Calculations on tungstenite (S$_2$W) in #194 (scheme: MBD-FI, parts: layers) with the tool for HSE06 with many-body dispersion yield an exfoliation energy in HSE06 without a dispersion term of -4.3 meV/Å².